{"compound": "ordered Hf0.5Ti0.5O2", "space_group": "P21212", "method": "r²SCAN", "shear modulus [GPa]": 90, "Young's modulus [GPa]": 238}